1. monoclinic InAs2Se6 [C2/c]: symmetry alone (an inversion centre) average band spin splitting at the Fermi energy calculated with r2SCAN 0.000 meV
2. trigonal WTaInAsSe2 [P3m1]: r²SCAN with spin-orbit coupling average band spin splitting at the Fermi energy calculated with r2SCAN 68 meV